Simulation summary

O7 Y5 [C2/m, #12], [010] axis strained by +4.5%, remaining dimensions unchanged / HSE06 / density of states N(E) averaged over approximately EF ± 0.4 eV: 0.129 states/eV per atom / energy difference ΔE with respect to the unstrained lattice: 22.73 meV atom⁻¹ / uniaxial stress (+ tensile, − compressive): 11.32 GPa